[Boltzmann equation in r2SCAN] ZnCoS₂ in P-4m2, temperature: 300: average phonon linewidth-to-frequency ratio at 300 K from the Boltzmann transport equation with r2SCAN = 1.50 %, fractional contribution of intermode tunnelling to κ_ph at T = 300 K from the phonon Boltzmann equation in r2SCAN = 0.19 %